Computed values

## ordered Hf0.5Zr0.5Co (P4/mmm)
r2SCAN meta-GGA results
plasma frequency: 4.77 eV
rms Fermi velocity: 5.62 ×10⁵ m/s
resistivity times mean free path: 12.6 ×10⁻¹⁶ Ω m²
lowest plasma frequency: 4.70 eV
highest plasma frequency: 4.89 eV
resistivity times mean free path along best axis: 11.9 ×10⁻¹⁶ Ω m²

## AgMnSnTe3 (P21/m)
r²SCAN+rVV10 results
plasma frequency: 2.01 eV
rms Fermi velocity: 4.14 ×10⁵ m/s
resistivity times mean free path: 56.2 ×10⁻¹⁶ Ω m²
lowest plasma frequency: 1.28 eV
highest plasma frequency: 2.40 eV
resistivity times mean free path along best axis: 43.0 ×10⁻¹⁶ Ω m²

## La3Ni4Al2 (C2/m)
r2SCAN meta-GGA results
plasma frequency: 2.87 eV
rms Fermi velocity: 2.86 ×10⁵ m/s
resistivity times mean free path: 19.0 ×10⁻¹⁶ Ω m²
lowest plasma frequency: 2.38 eV
highest plasma frequency: 3.40 eV
resistivity times mean free path along best axis: 15.4 ×10⁻¹⁶ Ω m²

## Ba3Np2N6 (I4/mmm)
r2SCAN meta-GGA results
plasma frequency: 1.50 eV
rms Fermi velocity: 1.96 ×10⁵ m/s
resistivity times mean free path: 45.8 ×10⁻¹⁶ Ω m²
lowest plasma frequency: 0.36 eV
highest plasma frequency: 1.82 eV
resistivity times mean free path along best axis: 31.3 ×10⁻¹⁶ Ω m²

## SrBiMn2O6 (Cm)
r²SCAN+U results
plasma frequency: 3.15 eV
rms Fermi velocity: 6.37 ×10⁵ m/s
resistivity times mean free path: 31.9 ×10⁻¹⁶ Ω m²
lowest plasma frequency: 3.00 eV
highest plasma frequency: 3.39 eV
resistivity times mean free path along best axis: 30.6 ×10⁻¹⁶ Ω m²

## Ti5Fe4Ir (P4/mmm)
r2SCAN meta-GGA results
plasma frequency: 4.15 eV
rms Fermi velocity: 4.12 ×10⁵ m/s
resistivity times mean free path: 13.1 ×10⁻¹⁶ Ω m²
lowest plasma frequency: 3.98 eV
highest plasma frequency: 4.23 eV
resistivity times mean free path along best axis: 12.1 ×10⁻¹⁶ Ω m²

## Mg8CoGa2 (C2/m)
r2SCAN meta-GGA results
plasma frequency: 3.79 eV
rms Fermi velocity: 5.51 ×10⁵ m/s
resistivity times mean free path: 20.7 ×10⁻¹⁶ Ω m²
lowest plasma frequency: 3.42 eV
highest plasma frequency: 4.12 eV
resistivity times mean free path along best axis: 18.3 ×10⁻¹⁶ Ω m²

## CoTi6N4 (Cmcm)
r2SCAN meta-GGA results
plasma frequency: 3.13 eV
rms Fermi velocity: 2.93 ×10⁵ m/s
resistivity times mean free path: 16.0 ×10⁻¹⁶ Ω m²
lowest plasma frequency: 2.43 eV
highest plasma frequency: 3.68 eV
resistivity times mean free path along best axis: 11.8 ×10⁻¹⁶ Ω m²

## Sc2ZnAs (Amm2)
r2SCAN meta-GGA results
plasma frequency: 3.34 eV
rms Fermi velocity: 3.66 ×10⁵ m/s
resistivity times mean free path: 16.6 ×10⁻¹⁶ Ω m²
lowest plasma frequency: 2.46 eV
highest plasma frequency: 4.34 eV
resistivity times mean free path along best axis: 9.81 ×10⁻¹⁶ Ω m²

## CaLaPtGa (Amm2)
r2SCAN meta-GGA results
plasma frequency: 3.28 eV
rms Fermi velocity: 3.94 ×10⁵ m/s
resistivity times mean free path: 19.3 ×10⁻¹⁶ Ω m²
lowest plasma frequency: 2.71 eV
highest plasma frequency: 3.60 eV
resistivity times mean free path along best axis: 16.3 ×10⁻¹⁶ Ω m²

## ScFe2Ge2 (I4/mmm)
r2SCAN meta-GGA results
plasma frequency: 3.74 eV
rms Fermi velocity: 4.64 ×10⁵ m/s
resistivity times mean free path: 18.2 ×10⁻¹⁶ Ω m²
lowest plasma frequency: 3.68 eV
highest plasma frequency: 3.86 eV
resistivity times mean free path along best axis: 18.1 ×10⁻¹⁶ Ω m²

## Ba2Au4AlSi3 (P-4m2)
r2SCAN meta-GGA results
plasma frequency: 4.83 eV
rms Fermi velocity: 7.00 ×10⁵ m/s
resistivity times mean free path: 15.1 ×10⁻¹⁶ Ω m²
lowest plasma frequency: 4.17 eV
highest plasma frequency: 5.13 eV
resistivity times mean free path along best axis: 13.1 ×10⁻¹⁶ Ω m²

## ZrPdGe (Pnma)
r2SCAN meta-GGA results
plasma frequency: 0.94 eV
rms Fermi velocity: 3.25 ×10⁵ m/s
resistivity times mean free path: 183 ×10⁻¹⁶ Ω m²
lowest plasma frequency: 0.83 eV
highest plasma frequency: 1.11 eV
resistivity times mean free path along best axis: 130 ×10⁻¹⁶ Ω m²

## FrPtP (P2_1/c)
r²SCAN+rVV10 results
plasma frequency: 1.14 eV
rms Fermi velocity: 2.95 ×10⁵ m/s
resistivity times mean free path: 125 ×10⁻¹⁶ Ω m²
lowest plasma frequency: 0.45 eV
highest plasma frequency: 1.55 eV
resistivity times mean free path along best axis: 74.3 ×10⁻¹⁶ Ω m²

## HfCuSn2 (P4/nmm)
r2SCAN meta-GGA results
plasma frequency: 4.66 eV
rms Fermi velocity: 5.99 ×10⁵ m/s
resistivity times mean free path: 14.5 ×10⁻¹⁶ Ω m²
lowest plasma frequency: 3.82 eV
highest plasma frequency: 5.02 eV
resistivity times mean free path along best axis: 12.9 ×10⁻¹⁶ Ω m²

## TiV2S4 (C2/m)
r2SCAN meta-GGA results
plasma frequency: 0.48 eV
rms Fermi velocity: 0.97 ×10⁵ m/s
resistivity times mean free path: 237 ×10⁻¹⁶ Ω m²
lowest plasma frequency: 0.33 eV
highest plasma frequency: 0.55 eV
resistivity times mean free path along best axis: 180 ×10⁻¹⁶ Ω m²

## Y2ScRh3 (P4/mmm)
r2SCAN meta-GGA results
plasma frequency: 4.62 eV
rms Fermi velocity: 6.29 ×10⁵ m/s
resistivity times mean free path: 15.6 ×10⁻¹⁶ Ω m²
lowest plasma frequency: 4.45 eV
highest plasma frequency: 4.95 eV
resistivity times mean free path along best axis: 13.9 ×10⁻¹⁶ Ω m²

## MgRuAs (Pnma)
r2SCAN meta-GGA results
plasma frequency: 3.36 eV
rms Fermi velocity: 3.99 ×10⁵ m/s
resistivity times mean free path: 18.5 ×10⁻¹⁶ Ω m²
lowest plasma frequency: 2.67 eV
highest plasma frequency: 4.42 eV
resistivity times mean free path along best axis: 10.8 ×10⁻¹⁶ Ω m²

## SrAg3In4 (P4/mmm)
r2SCAN meta-GGA results
plasma frequency: 6.16 eV
rms Fermi velocity: 9.49 ×10⁵ m/s
resistivity times mean free path: 13.1 ×10⁻¹⁶ Ω m²
lowest plasma frequency: 4.37 eV
highest plasma frequency: 6.89 eV
resistivity times mean free path along best axis: 10.7 ×10⁻¹⁶ Ω m²

## Ti2PtN (Cmcm)
r2SCAN meta-GGA results
plasma frequency: 3.65 eV
rms Fermi velocity: 3.83 ×10⁵ m/s
resistivity times mean free path: 14.9 ×10⁻¹⁶ Ω m²
lowest plasma frequency: 2.50 eV
highest plasma frequency: 4.17 eV
resistivity times mean free path along best axis: 12.0 ×10⁻¹⁶ Ω m²

## La2AsBr2 (P-3m1)
r²SCAN+rVV10 results
plasma frequency: 2.85 eV
rms Fermi velocity: 5.48 ×10⁵ m/s
resistivity times mean free path: 33.5 ×10⁻¹⁶ Ω m²
lowest plasma frequency: 0.54 eV
highest plasma frequency: 3.47 eV
resistivity times mean free path along best axis: 22.6 ×10⁻¹⁶ Ω m²

## PtAg8Au2 (Immm)
r2SCAN meta-GGA results
plasma frequency: 6.15 eV
rms Fermi velocity: 9.79 ×10⁵ m/s
resistivity times mean free path: 13.4 ×10⁻¹⁶ Ω m²
lowest plasma frequency: 5.80 eV
highest plasma frequency: 6.66 eV
resistivity times mean free path along best axis: 12.0 ×10⁻¹⁶ Ω m²

## Sr2Ni2Au (Immm)
r2SCAN meta-GGA results
plasma frequency: 3.41 eV
rms Fermi velocity: 4.45 ×10⁵ m/s
resistivity times mean free path: 20.1 ×10⁻¹⁶ Ω m²
lowest plasma frequency: 2.89 eV
highest plasma frequency: 3.75 eV
resistivity times mean free path along best axis: 17.0 ×10⁻¹⁶ Ω m²

## Co6CuP4 (P-6m2)
r2SCAN meta-GGA results
plasma frequency: 2.01 eV
rms Fermi velocity: 2.81 ×10⁵ m/s
resistivity times mean free path: 38.2 ×10⁻¹⁶ Ω m²
lowest plasma frequency: 1.92 eV
highest plasma frequency: 2.18 eV
resistivity times mean free path along best axis: 29.6 ×10⁻¹⁶ Ω m²

## CaYPd4Ge2 (P-6m2)
r2SCAN meta-GGA results
plasma frequency: 5.54 eV
rms Fermi velocity: 6.72 ×10⁵ m/s
resistivity times mean free path: 11.3 ×10⁻¹⁶ Ω m²
lowest plasma frequency: 4.21 eV
highest plasma frequency: 6.10 eV
resistivity times mean free path along best axis: 9.44 ×10⁻¹⁶ Ω m²

## Ca2ZnSi3 (Imm2)
r2SCAN meta-GGA results
plasma frequency: 4.36 eV
rms Fermi velocity: 6.68 ×10⁵ m/s
resistivity times mean free path: 18.5 ×10⁻¹⁶ Ω m²
lowest plasma frequency: 3.65 eV
highest plasma frequency: 5.29 eV
resistivity times mean free path along best axis: 13.0 ×10⁻¹⁶ Ω m²

## LaAgSi2 (Cmcm)
r2SCAN meta-GGA results
plasma frequency: 3.60 eV
rms Fermi velocity: 6.19 ×10⁵ m/s
resistivity times mean free path: 24.8 ×10⁻¹⁶ Ω m²
lowest plasma frequency: 3.32 eV
highest plasma frequency: 4.03 eV
resistivity times mean free path along best axis: 21.6 ×10⁻¹⁶ Ω m²

## Zr2Te3 (P2_1/m)
r²SCAN+rVV10 results
plasma frequency: 0.95 eV
rms Fermi velocity: 2.37 ×10⁵ m/s
resistivity times mean free path: 144 ×10⁻¹⁶ Ω m²
lowest plasma frequency: 0.66 eV
highest plasma frequency: 1.10 eV
resistivity times mean free path along best axis: 109 ×10⁻¹⁶ Ω m²

## PdPt4Zn2 (R-3m)
r2SCAN meta-GGA results
plasma frequency: 6.43 eV
rms Fermi velocity: 6.51 ×10⁵ m/s
resistivity times mean free path: 8.51 ×10⁻¹⁶ Ω m²
lowest plasma frequency: 3.41 eV
highest plasma frequency: 7.50 eV
resistivity times mean free path along best axis: 6.26 ×10⁻¹⁶ Ω m²

## Sc2SiSe (Cmcm)
r2SCAN meta-GGA results
plasma frequency: 2.99 eV
rms Fermi velocity: 3.85 ×10⁵ m/s
resistivity times mean free path: 21.7 ×10⁻¹⁶ Ω m²
lowest plasma frequency: 2.02 eV
highest plasma frequency: 3.78 eV
resistivity times mean free path along best axis: 13.8 ×10⁻¹⁶ Ω m²

## Pt4Cu3Ga (I4/mmm)
r2SCAN meta-GGA results
plasma frequency: 5.45 eV
rms Fermi velocity: 6.54 ×10⁵ m/s
resistivity times mean free path: 11.6 ×10⁻¹⁶ Ω m²
lowest plasma frequency: 5.34 eV
highest plasma frequency: 5.67 eV
resistivity times mean free path along best axis: 11.3 ×10⁻¹⁶ Ω m²

## Fe2Rh3Pd (P4/mmm)
r2SCAN meta-GGA results
plasma frequency: 5.27 eV
rms Fermi velocity: 5.72 ×10⁵ m/s
resistivity times mean free path: 12.2 ×10⁻¹⁶ Ω m²
lowest plasma frequency: 4.02 eV
highest plasma frequency: 5.79 eV
resistivity times mean free path along best axis: 9.81 ×10⁻¹⁶ Ω m²